{"formula": "Mg2YRu2", "sg": "I4/mmm", "xc": "LDA", "near-Fermi-level density of states (DOS, window half-width ≈ 0.2 eV) [states/eV per atom]": 1.389, "maximum spin magnetic moment on a single atom [μB]": 0.014}